First-principles data

r2SCAN + SOC + Boltzmann transport with a constant mean free path predicts that Au2Na in No. 227 (at the r2SCAN equilibrium geometry) (remark: the same calculation in r2SCAN missed its lab check) has an ordinary Hall coefficient for ω_cτ ≪ 1 at 295 K (R_H < 0 for electrons) of -1.66 ×10⁻¹⁰ m³/C.

hybrid DFT (HSE06) gives near-interfacial V_O in an amorphous Al2O3/In3GaZn2O8 bilayer, both layers amorphous (0.4 Å into the amorphous Al2O3 from interface 1, total charge +1, reaction: H in the O vacancy → the vacancy + H on a nearby anion) (remark: one path at one site in one model; not checked against measurements) a ΔE‡ (forward) of 2.08 eV, an E_TS − E_FS of 1.10 eV and a reaction energy, ΔE of 0.98 eV.

transition-state theory on r2SCAN+rVV10 gives the reaction [C6H6N]* + HfCp2Me2 → Me* + [C6H6N]Hf(C5H5)2Me (HfCp2Me2 = bis(cyclopentadienyl)dimethylhafnium) at a full inhibitor layer of aniline (bound by aniline + OH* → C6H6N* + H2O; 4.2 per nm²) on a-HfO2 with an OH site density of 6.7 sites/nm² (at a gas pressure of 10 Pa, in a 1.19 nm² simulation cell) (remark: not checked against measurements; one patch of a glass that a learned potential made; with estimated vibrations) a common logarithm of k_des in s⁻¹ for the volatile product at 250 °C of 11.0 and a decadic logarithm of the reaction probability per incident molecule at 250 °C of -23.9.

PBEsol on r2SCAN+rVV10 geometries predicts that anatase TiO2 with 1 Al for Ti and 1 V for Ti in 16 formula units (lowest arrangement found, stress-free, space group P1, the ideal anatase cell's axes a ≤ b) (remark: not checked against measurements) has a mean Born dynamical charge of titanium in the a direction of 6.45 e, an average Born effective charge of Ti along the b axis of 6.37 e, a site-averaged BEC of Ti along c of 5.68 e, a mean Born dynamical charge of vanadium in the a direction of 6.81 e, an average Born effective charge of V along the b axis of 6.62 e and a site-averaged BEC of V along c of 5.90 e.